First-principles data

At the rVV10 level, WVS₃Te (P3m1) shows a density of states within about 0.2 eV of the Fermi level of 0.389 states/eV per atom, a spin polarisation near the Fermi level of -64.80 %, a shear modulus (Hill average) of 30.47 GPa, a Young's modulus (Hill average) of 76.68 GPa, an elastic constant C11 of 172.5 GPa and an elastic constant C12 of 40.67 GPa.

According to MS1, TaCuAl₂ (P4/mmm) has a volume of 15 Å³ per atom.

At the PBEsol level, HgBr₃ (C2) (remark: doubtful) shows a volume of 36 Å³ per atom.

At the WC level, CuInSn (P4/nmm) (remark: doubtful: it includes the strain energy of another functional's geometry) shows an energy relative to the F-43m structure of 4.85 meV/atom.

At the r2SCAN+rVV10 level, Ti₃Ta₂NbFe₃Ru₃ (Cmm2) shows a formation energy of -0.4 eV per atom.

According to PET-MAD-S 1.6 (machine-learned potential), Ba₂Ca₂SbTe₂Cl (I4/mmm) has a shear modulus (Hill average) of 18.53 GPa, a Young's modulus (Hill average) of 46.12 GPa, an elastic constant C11 of 77.64 GPa, an elastic constant C12 of 13.11 GPa, an elastic constant C13 of 10.00 GPa and an elastic constant C33 of 54.14 GPa.

According to r2SCAN, Cd₃In₂GaP₃Se₃ (Cm) has a hole mass (harmonic mean over directions) of 0.191 m_e, a highest zone-centre vibration of the computed cell of 345.4 cm⁻¹ and an energy of mixing from CdInPSe and CdGaPSe in the R3m structure of -2.790 meV/atom.

At the PET-OMat-S (machine-learned potential) level, Hf₅TiFe₄Ni₂ (I4/mmm) shows a formation energy of -0.4 eV per atom.

According to PBEsol, BaNiSe₃ (P6₃/mmc) has a calculated band gap of 0.0 eV.

At the r2SCAN level, ScRhCuSi₂ (I4̄m2) shows a resistivity at 300 K of 24 μΩ cm.

According to HSE06, Rb₂CuAuC₄ (Pmmm) (pressure: 0.5 GPa) has a lattice constant a of 4.928 Å, a lattice constant b of 5.168 Å, a lattice constant c of 8.199 Å, a density of 3.814 g/cm³, a mean distance to the nearest neighbour of 1.916 Å and a shortest distance from C to its first shell of neighbours of 1.233 Å.

According to HSE06, Li₂In₂SeS₃ (C2) has a calculated band gap of 3.1 eV.